First-principles data

C8H20AsLiO4 (C2/c) (at 6 GPa) was studied in HSE06+D3(BJ), where its net moment equals 0.06 μB/atom.
Within PBEsol, Co2In3Mn (P4/mmm) is found to have a net moment of 0.42 μB/atom.
Within PBEsol, Cr3Cu2SbSe8 (R-3m) (spins parallel) is found to have a net moment of 0.56 μB/atom.
Within HSE06, FeMn3Ni3 (P1) is found to have a net moment of 0.14 μB/atom.